formula & symmetry & method & result \\
\hline
Ge2IrTe2Se2 & C2/m & r2SCAN+rVV10 & real part of the dielectric function at 633 nm 15; imaginary part of the dielectric constant at a wavelength of 633 nm 11 \\
orthorhombic CaAgSn$_3$ & Cmmm & r2SCAN & CIELAB lightness L* 83; a* coordinate in CIELAB color space 1; color parameter b* 4; C*$_{ab}$ 4 \\
Na2ZnSe2 & Ibam & r2SCAN & magnitude of the Zn quadrupole coupling constant 1.76 MHz; highest nuclear quadrupole resonance frequency of zinc 0.468 MHz; Se-site V$_{zz}$ -13.9 ×10²¹ V/m²; asymmetry parameter of the electric field gradient at Se 0.28 \\
rhombohedral Co$_2$Sn$_3$Se$_3$ & R-3 & r2SCAN & average Bader volume of Co 12.9 Å^3; average Bader volume of Sn 21.9 Å^3; average Bader volume of Se 24.7 Å^3 \\
pseudobrookite Sc$_2$TiO$_5$ & - & GW (G₀W₀@r2SCAN) & theoretical E$_g$ 5.41 eV \\
monoclinic POCl$_2$F & P2$_1$/c & r2SCAN+rVV10 & B/G 1.77; longitudinal speed of sound 2.89 km s⁻¹; shear wave velocity 1.64 km s⁻¹; mean sound speed 1.82 km s⁻¹; Debye temperature T$_D$ 198 K; minimum lattice thermal conductivity 0.46 W m⁻¹ K⁻¹ \\
orthorhombic Ni$_5$GeP$_2$ & Immm & r2SCAN & single-crystal elastic constant C44 88.3 GPa; single-crystal elastic constant C55 50.7 GPa; single-crystal elastic constant C66 47.1 GPa \\
YMoN2 & Pnma & r2SCAN & bare plasma frequency ω$_{pl}$ 1.93 eV; root-mean-square Fermi velocity 4.87 ×10⁵ m/s; resistivity–mean free path product (ρλ) 68.1 ×10⁻¹⁶ Ω m²; lowest plasma frequency ω$_p$ 1.65 eV; largest principal plasma frequency 2.34 eV; figure of merit ρλ along the optimal transport axis 48.5 ×10⁻¹⁶ Ω m² \\
monoclinic K$_2$LaInBr$_6$ & P2$_1$/c & r2SCAN+rVV10 & theoretical E$_g$^dir 3.21 eV \\
monoclinic Ca$_2$Pt$_2$P & C2/c & r2SCAN & average Bader volume of Ca 13.3 Å^3; average Bader volume of Pt 25.6 Å^3; average Bader volume of P 22.0 Å^3 \\
orthorhombic K$_6$FeCl$_8$ & Immm & r2SCAN+U+rVV10 & hole effective mass along c 46 m_0 \\
orthorhombic V$_2$B$_3$ & Cmcm & r2SCAN & K$_0$ 294 GPa \\